First-principles data

monoclinic Mo₃Ni₂ [C2/m, no. 12]
functional: EAM (force field)
volume per atom: 14 Å3/atom

monoclinic MgAlPO₅ [P2₁/c, no. 14]
functional: GGA-PBEsol
volume per atom: 12 Å3/atom